DFT results

compound & symmetry & case & method & remark & result \\
\hline
(Gd, Nb) co-doped monoclinic HfO$_2$ (P21/c) with 12.5% Gd and 12.5% Nb on the cation sites & - & stress-free, one quasi-random Hf24Gd4Nb4O64 cell & HSE06 & not checked against measurements & shortest pseudocubic lattice parameter 5.156 Å; middle pseudocubic lattice parameter 5.204 Å; pseudocubic long-axis length 5.340 Å \\
IrAl & Pm-3m, #221 & F bound to the Al vacancy & RPBE on rescaled r2SCAN geometries & not checked against measurements; the real crystal is probably full of vacancies, unlike this ideal one & common logarithm of the vacancy content per matrix atom that puts half of the F in F–vacancy complexes at 100 °C -24.8; common logarithm of the vacancy content per matrix atom that puts half of the F in F–vacancy complexes at 400 °C -13.7; common logarithm of the vacancy content per matrix atom that puts half of the F in F–vacancy complexes at 800 °C -8.6 \\